Computed values

C2N3Zr8 (C2/m) by isotropic Eliashberg theory in r²SCAN => superconducting temperature by isotropic Eliashberg theory 1.4 K
Sc4TiN5 (I4/m) by isotropic Eliashberg theory in r²SCAN => superconducting temperature by isotropic Eliashberg theory 0.1 K
Al2Nb3 (P4/mbm) by isotropic Eliashberg theory in r²SCAN => superconducting temperature by isotropic Eliashberg theory 0.0 K
Li3Au13 (Im-3m) by isotropic Eliashberg theory in r²SCAN => superconducting temperature by isotropic Eliashberg theory 0.0 K
C2Nb2V (C2/m) by isotropic Eliashberg theory in r²SCAN => superconducting temperature by isotropic Eliashberg theory 0.3 K
Ag5Cd5La2 (Pmmm) by isotropic Eliashberg theory in r²SCAN => superconducting temperature by isotropic Eliashberg theory 0.5 K
InNTi2 MAX phase by isotropic Eliashberg theory in PBEsol => superconducting temperature by isotropic Eliashberg theory 0.5 K [measured: superconducting temperature = 7.3 K (Cr2AlC type, polycrystal, resistivity)]
Ti4Al2ON (P-3m1) by isotropic Eliashberg theory in r²SCAN => superconducting temperature by isotropic Eliashberg theory 1.3 K
N2TiZr (P4/mmm) by isotropic Eliashberg theory in r²SCAN => superconducting temperature by isotropic Eliashberg theory 17.0 K
HgLa4Te3 (Cmmm) by isotropic Eliashberg theory in r²SCAN => superconducting temperature by isotropic Eliashberg theory 0.0 K
MgSc4Zn5 (P4/mmm), spin-orbit: if heavy by isotropic Eliashberg theory in r²SCAN => superconducting temperature by isotropic Eliashberg theory 0.0 K
Ta3Si2 (P4/mbm) by isotropic Eliashberg theory in r²SCAN => superconducting temperature by isotropic Eliashberg theory 4.1 K
HgTe2Y3 (Immm) by isotropic Eliashberg theory in r²SCAN => superconducting temperature by isotropic Eliashberg theory 0.0 K
OSc2Y2 (P4/mmm) by isotropic Eliashberg theory in r²SCAN => superconducting temperature by isotropic Eliashberg theory 1.6 K
NRuV2 (P63/mmc) by isotropic Eliashberg theory in r²SCAN => superconducting temperature by isotropic Eliashberg theory 2.1 K
Al3PdPr3Pt2 (P-62m) by isotropic Eliashberg theory in r²SCAN => superconducting temperature by isotropic Eliashberg theory 1.3 K
In3Mg5Na2 (I4/mmm) by isotropic Eliashberg theory in r²SCAN => superconducting temperature by isotropic Eliashberg theory 0.0 K
YRu2Si2 (I4/mmm) by isotropic Eliashberg theory in r²SCAN => superconducting temperature by isotropic Eliashberg theory 0.0 K
NbPd7 (Cmmm), spin-orbit: if heavy by isotropic Eliashberg theory in r²SCAN => superconducting temperature by isotropic Eliashberg theory 0.0 K
Ba2Nb5O9 (P4/mmm) by isotropic Eliashberg theory in r²SCAN => superconducting temperature by isotropic Eliashberg theory 0.0 K
Ga3SnSr2 (P3m1), spin-orbit: if heavy by Eliashberg theory (on r²SCAN's linear response, with PBEsol's spin-orbit correction) => superconducting temperature by isotropic Eliashberg theory 0.0 K, superconducting temperature by anisotropic Eliashberg theory in r2SCAN, with any correction for spin-orbit coupling 0.0 K, electron-phonon coupling λ 0.28, logarithmic mean energy of the phonons that couple in r2SCAN, with any correction for spin-orbit coupling 11.6 meV, Sommerfeld coefficient γ in r2SCAN, with any correction for spin-orbit coupling 4.38 mJ/(mol K²), product of λ and the phonons' mean square energy in r2SCAN, with any correction for spin-orbit coupling 57 meV²
CNb2S MAX phase by isotropic Eliashberg theory in PBEsol => superconducting temperature by isotropic Eliashberg theory 5.0 K [measured: superconducting temperature = 5 K (C content 0.8-1)]
AlLuPt (P-62m) by isotropic Eliashberg theory in r²SCAN => superconducting temperature by isotropic Eliashberg theory 0.2 K
AgCu4Ti (F-43m) by isotropic Eliashberg theory in r²SCAN => superconducting temperature by isotropic Eliashberg theory 4.2 K
GaGeO2 (R3m) by isotropic Eliashberg theory in r²SCAN => superconducting temperature by isotropic Eliashberg theory 5.1 K
MoGeAs (C2/m), spin-orbit: if heavy by isotropic Eliashberg theory in r²SCAN => superconducting temperature by isotropic Eliashberg theory 0.0 K
N2Ti3Zn (P63/mmc) by isotropic Eliashberg theory in PBEsol => superconducting temperature by isotropic Eliashberg theory 0.1 K
CsHg4Sr (P6/mmm) by isotropic Eliashberg theory in PBEsol => superconducting temperature by isotropic Eliashberg theory 0.5 K
HfZr3N4 (P-6m2), spin-orbit: if heavy by Eliashberg theory (on r²SCAN's linear response, with PBEsol's spin-orbit correction) => superconducting temperature by isotropic Eliashberg theory 0.0 K, superconducting temperature by anisotropic Eliashberg theory in r2SCAN, with any correction for spin-orbit coupling 0.0 K, electron-phonon coupling λ 0.24, logarithmic mean energy of the phonons that couple in r2SCAN, with any correction for spin-orbit coupling 31.4 meV, Sommerfeld coefficient γ in r2SCAN, with any correction for spin-orbit coupling 2.95 mJ/(mol K²), product of λ and the phonons' mean square energy in r2SCAN, with any correction for spin-orbit coupling 413 meV²
C4NbZr3 (R-3m) by isotropic Eliashberg theory in r²SCAN => superconducting temperature by isotropic Eliashberg theory 5.3 K
Al3La2Pt4 (Cmce) by isotropic Eliashberg theory in r²SCAN => superconducting temperature by isotropic Eliashberg theory 2.0 K
Zr2ZnIn3 (Cmmm) by isotropic Eliashberg theory in PBEsol => superconducting temperature by isotropic Eliashberg theory 0.0 K